Computed values

Task: estimate the DFT (PBEsol) result for WGeSi (I4mm) (+2.25% biaxial strain in the (100) plane).
Answer: volume 14.6 Å³/atom

Q: What does DFT (PBE) give for Ga3AlO6 (Cm, No. 8) (+1% biaxial strain in the (100) plane)?
A: The volume is 10.7 Å³/atom.